Calculated properties

SrVO3F (Pnma, #62) was studied in r²SCAN, where its density equals 4.22 g/cm3, its energy relative to competing phases equals -4 meV per atom and its cohesive energy equals 5.82 eV atom⁻¹.

Within r²SCAN+rVV10, Pd2SnBi2 intermetallic (P2_1/m, #11) is found to have a density of 11.01 g/cm3, an energy relative to competing phases of 20 meV per atom, a cohesive energy of 3.82 eV atom⁻¹ and a density of states at the Fermi level of 0.35 per eV per atom.

TlAuHfO5 (thallium gold hafnium oxide) (P42_12, #90) was studied in r²SCAN, where its density equals 11.49 g/cm3 and its cohesive energy equals 4.88 eV atom⁻¹.

cuprous selenide (P-1, #2) (no spin) was studied in r²SCAN+rVV10, where its density equals 7.05 g/cm3 and its cohesive energy equals 3.77 eV atom⁻¹. Experimentally, Cu2Se (monoclinic) has a density of 6.84 g/cm³. Experimentally, Cu2Se (phase not stated) has a cohesive energy of 3.34 eV per atom (heats of formation).

Pt3Ge5 (platinum germanide) (Pmn2_1, #31) was studied in r²SCAN, where its density equals 10.97 g/cm3, its energy relative to competing phases equals 19 meV per atom, its cohesive energy equals 4.92 eV atom⁻¹ and its density of states at the Fermi level equals 0.34 per eV per atom.

Fe3Ga2 intermetallic (R-3m, #166) was studied in r²SCAN, where its density equals 7.44 g/cm3, its energy relative to competing phases equals 64 meV per atom, its cohesive energy equals 3.99 eV atom⁻¹ and its density of states at the Fermi level equals 0.48 per eV per atom.

TiRu2O6 (titanium ruthenium oxide) (P-42_1m, #113) was studied in r²SCAN, where its density equals 6.09 g/cm3, its energy relative to competing phases equals 14 meV per atom, its cohesive energy equals 5.70 eV atom⁻¹ and its density of states at the Fermi level equals 0.27 per eV per atom.

Within r²SCAN+U, Fe2MoO6 (Pbcn) is found to have a density of 5.32 g/cm3 and an energy relative to competing phases of 36 meV per atom.

CoGaGeO5 (Pnnm, #58) was studied in r²SCAN+U, where its density equals 5.01 g/cm3.

FePb2Sb (iron lead antimonide) (P4/nmm, #129) was studied in r²SCAN+rVV10, where its density equals 9.31 g/cm3, its energy relative to competing phases equals 90 meV per atom, its cohesive energy equals 3.42 eV atom⁻¹ and its density of states at the Fermi level equals 0.51 per eV per atom.

BaHfSnTe5 (barium hafnium tin telluride) (C2/m, #12) was studied in r²SCAN, where its density equals 5.80 g/cm3, its energy relative to competing phases equals 132 meV per atom and its cohesive energy equals 3.73 eV atom⁻¹.

copper(I) vanadate (I-42m, #121) was studied in r²SCAN+U+rVV10, where its density equals 5.47 g/cm3 and its energy relative to competing phases equals 13 meV per atom.

Within r²SCAN+rVV10, orthorhombic germanium(IV) sulfide (Fdd2, #43) is found to have a density of 2.99 g/cm3, an energy relative to competing phases of 6 meV per atom and a cohesive energy of 3.80 eV atom⁻¹. Experiment gives it a density of 3.01 g/cm³ (orthorhombic, 298 K). Experiment gives GeS2 (phase not stated) a cohesive energy of 3.63 eV per atom (heats of formation).

Within r²SCAN+rVV10, Ga2IrO5 (gallium iridium oxide) (C2/c, #15) is found to have a density of 8.64 g/cm3, an energy relative to competing phases of 69 meV per atom, a cohesive energy of 5.13 eV atom⁻¹ and a density of states at the Fermi level of 0.17 per eV per atom.

Fe11O16 (iron oxide) (R-3m, #166) was studied in r²SCAN+U, where its density equals 4.80 g/cm3 and its energy relative to competing phases equals 88 meV per atom.

Li5AsO (Pnma, #62) was studied in r²SCAN+rVV10, where its density equals 2.46 g/cm3, its energy relative to competing phases equals 30 meV per atom and its cohesive energy equals 3.30 eV atom⁻¹.

Within r²SCAN, Ti2GeO2 (P63/m) is found to have a density of 5.17 g/cm3, an energy relative to competing phases of 173 meV per atom, a cohesive energy of 5.91 eV atom⁻¹ and a density of states at the Fermi level of 0.46 per eV per atom.

Zn11Sn3Ge4Sb2Te10 (I-4m2, #119) was studied in PBEsol, where its density equals 5.68 g/cm3, its energy relative to competing phases equals 21 meV per atom and its density of states at the Fermi level equals 0.04 per eV per atom.

ScNiAl2 intermetallic (Cmcm, #63) was studied in r²SCAN, where its density equals 4.16 g/cm3, its energy relative to competing phases equals -51 meV per atom, its cohesive energy equals 4.65 eV atom⁻¹ and its density of states at the Fermi level equals 0.40 per eV per atom.

In2SbAs (P-4m2) was studied in r²SCAN+rVV10, where its density equals 5.65 g/cm3, its energy relative to competing phases equals 23 meV per atom, its cohesive energy equals 3.05 eV atom⁻¹ and its density of states at the Fermi level equals 0.00 per eV per atom.

Within r²SCAN, body-centered cubic technetium is found to have a density of 11.30 g/cm3, a cohesive energy of 6.03 eV atom⁻¹ and a density of states at the Fermi level of 1.325 per eV per atom. In the lab, Tc (P63/mmc) shows a cohesive energy of 6.85 eV per atom (0 K). In the lab, Tc (hex, P63/mmc) shows a density of 11.5 g/cm³.

Ruddlesden-Popper strontium orthotitanate was studied in r²SCAN, where its density equals 5.01 g/cm3, its energy relative to competing phases equals -11 meV per atom and its cohesive energy equals 6.15 eV atom⁻¹. When it is measured, the density is 4.7 g/cm³.

Within r²SCAN+rVV10, InSn3Sb (indium tin antimonide) (Imm2, #44) is found to have a density of 5.65 g/cm3, an energy relative to competing phases of 18 meV per atom, a cohesive energy of 3.23 eV atom⁻¹ and a density of states at the Fermi level of 0.00 per eV per atom.

RbTlGe2Te3 (P2_13, #198) was studied in r²SCAN+rVV10, where its density equals 5.59 g/cm3, its energy relative to competing phases equals 118 meV per atom and its cohesive energy equals 2.99 eV atom⁻¹.

Within r²SCAN+U+rVV10, CuFeGaRhO5 (P3m1) is found to have a density of 6.23 g/cm3 and an energy relative to competing phases of 51 meV per atom.

Within r²SCAN+U+rVV10, HoCoFeCl7 (holmium cobalt iron chloride) (C2, #5) is found to have a density of 3.87 g/cm3 and an energy relative to competing phases of 17 meV per atom.

Within r²SCAN+U, Cr2NbO6 (chromium niobium oxide) (Pc, #7) is found to have a density of 5.19 g/cm3, an energy relative to competing phases of 14 meV per atom and a density of states at the Fermi level of 0.11 per eV per atom.

Within r²SCAN+rVV10, AuSiNS (Pc, #7) is found to have a density of 7.16 g/cm3, an energy relative to competing phases of 145 meV per atom, a cohesive energy of 4.73 eV atom⁻¹ and a density of states at the Fermi level of 0.22 per eV per atom.

Within r²SCAN+rVV10, Au5SbS4 (P-1, #2) is found to have a density of 8.78 g/cm3 and a cohesive energy of 3.48 eV atom⁻¹.

Within r²SCAN, BaYGe2 (barium yttrium germanide) (Cmcm, #63) is found to have a density of 5.50 g/cm3, an energy relative to competing phases of 59 meV per atom, a cohesive energy of 4.27 eV atom⁻¹ and a density of states at the Fermi level of 0.20 per eV per atom.

Within r²SCAN+rVV10, CrIr2O6 (Pnnm) is found to have a density of 9.59 g/cm3, a cohesive energy of 5.42 eV atom⁻¹ and a density of states at the Fermi level of 0.245 per eV per atom.

Fe2Ga2Ge3 (iron gallium germanide) (I4/mmm, #139) was studied in r²SCAN, where its density equals 7.00 g/cm3, its energy relative to competing phases equals 324 meV per atom, its cohesive energy equals 3.55 eV atom⁻¹ and its density of states at the Fermi level equals 0.37 per eV per atom.